Calculated properties

[PBE] CaPb2TeO6 (#14): heat of formation = -1.53 eV atom⁻¹
[r2SCAN+rVV10] WOCl3 (#44): heat of formation = -1.48 eV atom⁻¹; vs observed: WOCl3 (phase not stated): formation enthalpy -694.1 kJ/mol, or -1.439 eV/atom (single crystal)
[r²SCAN] CaVO3 (#15): heat of formation = -2.89 eV atom⁻¹
[r2SCAN+rVV10] FeTeI (#59): heat of formation = -0.11 eV atom⁻¹
[r²SCAN] KAgHgS2 (#119): heat of formation = -0.54 eV atom⁻¹
[PBE] NaLa2MnO6 (#14): heat of formation = -2.50 eV atom⁻¹
[r²SCAN] Ti4Au4N3 (#166): heat of formation = -1.17 eV atom⁻¹
[r2SCAN+rVV10] Hg2GeSe4 (#82): heat of formation = -0.29 eV atom⁻¹